First-principles data

| Crystal | Symmetry | Theory | Hole effective mass mh* harmonically averaged over directions [m_e] | Highest Γ-point phonon frequency of the simulation cell [cm⁻¹] | ΔH_mix relative to MgZn3Te4 (Amm2) and MgCd3Te4 (Amm2) [meV/atom] |
|---|---|---|---|---|---|
| monoclinic CdZn2MgTe4 | Pm | DFT (r2SCAN) | 0.306 | 265.7 | 10.29 |